Simulation summary

Calculations on Rb3LiPb4 (Cmcm) with hybrid DFT (HSE06) yield a calculated minimum direct band gap of 0.84 eV and a calculated electronic band gap Eg with SOC included of 0.64 eV.
Calculations on Fe7Al3 (R-3m) with DFT (r2SCAN) yield a net spin moment of 1.71 Bohr magnetons per atom.
Calculations on MgNiAs2O6 (P1) (double counting: following, bands: r2scan, kelvin: 600) with r2SCAN+DMFT at 600 K, paramagnetic yield a PM-phase electronic gap within DMFT of 4.7 eV, a largest long-time local moment (z component, paramagnetic DMFT) of 1.88 μB and a maximum DMFT instantaneous local moment √⟨m_z²⟩ of 1.91 μB.
Calculations on MnPt2Se6 (C2/m) with DFT (r2SCAN) yield a modulus of rigidity (G) of 16 GPa and an elastic modulus (E) of 40 GPa.
Calculations on Ti3P (P42/n) with DFT (r2SCAN) yield a modulus of rigidity (G) of 87 GPa and an elastic modulus (E) of 219 GPa.
With DFT (r2SCAN), we obtain for the TiTa2C3 (010) surface (Immm) a surface energy of 1.79 J m-2.
Calculations on LiBaN (Pnma) with DFT (r2SCAN) yield a formation energy per atom of -0.52 eV/atom.
Calculations on CaLa2GeO6 (R-3) with r2SCAN+rVV10 yield a modulus of rigidity (G) of 57 GPa and an elastic modulus (E) of 151 GPa.
With DFT (r2SCAN), we obtain for the (114) surface of MnNi3 (I4/mmm) a work function φ of 4.65 eV.
With DFT (r2SCAN), we obtain for Sc3NiAs2 (Pnma) a formation energy per atom of -1.16 eV/atom.
Calculations on the (100) surface of Li2PbGeS4 (I-42m) with DFT (r2SCAN) yield a surface energy of 0.45 J m-2.
With DFT (r2SCAN), we obtain for CaCd2P2 (P-3m1) a −ΔE_rxn for O2 uptake of 7.87 eV per molecule and a first-step O2 uptake by mass of 13.1 %.
With r2SCAN+U, we obtain for AgMnF6 (P-1) a highest magnetic moment on any atom of 2.46 μB, a saturation magnetisation μ_0M_s of 0.23 T and an energy advantage of parallel spin alignment over the best alternative arrangement of -18 meV per magnetic atom.
Calculations on the defect chalcopyrite mercury thiogallate (101) surface with r2SCAN+rVV10 yield a surface energy of 0.59 J m-2.
With hybrid DFT (HSE06), we obtain for RbScHBP2O9 (P-1) a calculated electronic band gap of 7.07 eV.
With DFT (r2SCAN), we obtain for the (0001) surface of Sc5Ge3 (P63/mcm) a work function φ of 2.63 eV.
Calculations on Ho5Re2O12 (C2/m) with DFT (r2SCAN) yield a ρ_calc of 9.44 g/cm3.
Calculations on MgBeSi2Sb4 (I-4) with hybrid DFT (HSE06) yield a calculated electronic band gap of 1.15 eV.
Calculations on Ca7Zr(BO3)6 (R-3) with the RPA on formation and cohesion (on r2SCAN's orbitals) (remark: from hcp Zr) yield a formation energy from exact exchange plus RPA correlation (EXX+RPA) of -3.16 eV/atom.
With DFT (r2SCAN), we obtain for V5Te4 (C2/m) a ρ_calc of 6.29 g/cm3, a decomposition energy ΔEd (compound minus competing phases) of 27 meV atom⁻¹, an E_coh per atom of 4.14 eV/atom and a density of states at the Fermi level of 0.16 per eV per atom.
With r2SCAN+rVV10, we obtain for Ba2CaP2 (P21/c) a modulus of rigidity (G) of 15 GPa and an elastic modulus (E) of 39 GPa.
With DFT (r2SCAN), we obtain for the Sr3Au8 (114) surface (Immm) a work function φ of 3.38 eV.
Calculations on Be2TeSe (P-4m2) with diffusion Monte Carlo on cohesion (with LDA's fixed nodes, against r2SCAN) yield a diffusion Monte Carlo correction to the cohesive energy of -0.12 eV/atom.
With DFT (r2SCAN), we obtain for Zr2ZnIn3 (Cmmm) a ρ_calc of 7.85 g/cm3, a decomposition energy ΔEd (compound minus competing phases) of 3 meV atom⁻¹, an E_coh per atom of 3.73 eV/atom and a density of states at the Fermi level of 0.42 per eV per atom.